First-principles data

Cu$_2$Al$_6$O$_5$(BO$_3$)$_4$ in Cm was studied in r2SCAN+U, where its mean Bader charge on copper atoms equals 1.25 e, its mean Bader charge on aluminum atoms equals 2.59 e, its mean Bader charge on boron atoms equals 2.43 e and its mean Bader charge on oxygen atoms equals -1.63 e.

SrIrAl$_3$ in Imma was studied in r2SCAN meta-GGA, where its mean Bader charge on strontium atoms equals 1.34 e, its mean Bader charge on iridium atoms equals -5.38 e and its mean Bader charge on aluminum atoms equals 1.34 e.

Within r2SCAN meta-GGA, CaCu$_3$Ge in Cmcm is found to have a mean Bader charge on calcium atoms of 1.42 e, a mean Bader charge on copper atoms of -0.27 e and a mean Bader charge on germanium atoms of -0.62 e.

Within r2SCAN+rVV10, C12H12F5NO4Ti in P-1 is found to have a mean Bader charge on nitrogen atoms of -1.12 e, a mean Bader charge on hydrogen atoms of 0.04 e, a mean Bader charge on titanium atoms of 2.28 e, a mean Bader charge on carbon atoms of 0.53 e, a mean Bader charge on oxygen atoms of -1.17 e and a mean Bader charge on fluorine atoms of -0.67 e.

Ti$_6$MnRu$_5$ in Immm was studied in r2SCAN meta-GGA, where its mean Bader charge on titanium atoms equals 1.40 e, its mean Bader charge on manganese atoms equals -0.79 e and its mean Bader charge on ruthenium atoms equals -1.52 e.

Within r2SCAN meta-GGA, Sc$_7$As$_2$Te$_2$ in Imm2 is found to have a mean Bader charge on scandium atoms of 1.12 e, a mean Bader charge on arsenic atoms of -2.23 e and a mean Bader charge on tellurium atoms of -1.70 e.

Within r2SCAN+U, La$_5$NiRe$_3$O$_{16}$ in P$\bar{1}$ is found to have a mean Bader charge on lanthanum atoms of 2.20 e, a mean Bader charge on nickel atoms of 1.34 e, a mean Bader charge on rhenium atoms of 2.44 e and a mean Bader charge on oxygen atoms of -1.23 e.

Within r2SCAN+rVV10, PbYCuTe$_3$ in Cmcm is found to have a mean Bader charge on lead atoms of 0.89 e, a mean Bader charge on yttrium atoms of 1.83 e, a mean Bader charge on copper atoms of 0.13 e and a mean Bader charge on tellurium atoms of -0.95 e.

Within r2SCAN meta-GGA, K2LiPdF6 in I4/mmm is found to have a mean Bader charge on potassium atoms of 0.90 e, a mean Bader charge on lithium atoms of 0.92 e, a mean Bader charge on palladium atoms of 1.58 e and a mean Bader charge on fluorine atoms of -0.72 e.

Within r2SCAN+rVV10, Ba6Sb2AsI3 in C2/m is found to have a mean Bader charge on barium atoms of 1.35 e, a mean Bader charge on antimony atoms of -1.85 e, a mean Bader charge on arsenic atoms of -1.89 e and a mean Bader charge on iodine atoms of -0.84 e.

BaCu4Ga2 in I4/mcm was studied in r2SCAN meta-GGA, where its mean Bader charge on barium atoms equals 1.17 e, its mean Bader charge on copper atoms equals -0.25 e and its mean Bader charge on gallium atoms equals -0.08 e.

CsLiOsCl$_6$ in P312 was studied in r2SCAN+rVV10, where its mean Bader charge on cesium atoms equals 0.90 e, its mean Bader charge on lithium atoms equals 0.91 e, its mean Bader charge on osmium atoms equals 1.54 e and its mean Bader charge on chlorine atoms equals -0.56 e.

Within r2SCAN meta-GGA, CaMg$_4$Si$_3$ in P4/mmm is found to have a mean Bader charge on calcium atoms of 1.42 e, a mean Bader charge on magnesium atoms of 1.54 e and a mean Bader charge on silicon atoms of -2.52 e.

Within r2SCAN+rVV10, K$_3$Pd$_3$As$_2$ in R$\bar{3}$m is found to have a mean Bader charge on potassium atoms of 0.75 e, a mean Bader charge on palladium atoms of -0.31 e and a mean Bader charge on arsenic atoms of -0.66 e.

ZnMnF$_6$ in P$\bar{3}$1c was studied in r2SCAN+U, where its mean Bader charge on zinc atoms equals 1.59 e, its mean Bader charge on manganese atoms equals 2.29 e and its mean Bader charge on fluorine atoms equals -0.65 e.

Within r2SCAN meta-GGA, CrTi$_4$Se$_8$ in R$\bar{3}$m is found to have a mean Bader charge on chromium atoms of 1.16 e, a mean Bader charge on titanium atoms of 1.67 e and a mean Bader charge on selenium atoms of -0.98 e.

K$_3$LiMg$_2$Cl$_8$ in P$\bar{3}$m1 was studied in r2SCAN+rVV10, where its mean Bader charge on potassium atoms equals 0.89 e, its mean Bader charge on lithium atoms equals 0.92 e, its mean Bader charge on magnesium atoms equals 1.72 e and its mean Bader charge on chlorine atoms equals -0.88 e.

PtAlIrO$_6$ in P$\bar{3}$1c was studied in r2SCAN meta-GGA, where its mean Bader charge on platinum atoms equals 1.74 e, its mean Bader charge on aluminum atoms equals 2.59 e, its mean Bader charge on iridium atoms equals 2.01 e and its mean Bader charge on oxygen atoms equals -1.06 e.

Within r2SCAN meta-GGA, Y$_4$Ag$_3$Sn in I4/mmm is found to have a mean Bader charge on yttrium atoms of 1.59 e, a mean Bader charge on silver atoms of -1.51 e and a mean Bader charge on tin atoms of -1.81 e.

MgCr$_3$O(PO$_4$)$_3$ in P2$_1$/m was studied in r2SCAN+U, where its mean Bader charge on magnesium atoms equals 1.81 e, its mean Bader charge on chromium atoms equals 1.96 e, its mean Bader charge on phosphorus atoms equals 3.89 e and its mean Bader charge on oxygen atoms equals -1.49 e.

C7H10BrNO4S in P-1 was studied in r2SCAN+rVV10, where its mean Bader charge on carbon atoms equals 0.03 e, its mean Bader charge on hydrogen atoms equals 0.26 e, its mean Bader charge on oxygen atoms equals -1.39 e, its mean Bader charge on nitrogen atoms equals -1.21 e, its mean Bader charge on sulfur atoms equals 4.05 e and its mean Bader charge on bromine atoms equals -0.09 e.

Within r2SCAN meta-GGA, Sr$_3$Ag$_4$Sn$_2$ in C2/m is found to have a mean Bader charge on strontium atoms of 1.39 e, a mean Bader charge on silver atoms of -0.71 e and a mean Bader charge on tin atoms of -0.67 e.

pyrochlore Gd$_2$Hf$_2$O$_7$ was studied in r2SCAN meta-GGA, where its mean Bader charge on gadolinium atoms equals 2.21 e, its mean Bader charge on hafnium atoms equals 2.72 e and its mean Bader charge on oxygen atoms equals -1.41 e.

MgAg6In2 in P42/mnm was studied in r2SCAN meta-GGA, where its mean Bader charge on magnesium atoms equals 1.56 e, its mean Bader charge on silver atoms equals -0.32 e and its mean Bader charge on indium atoms equals 0.18 e.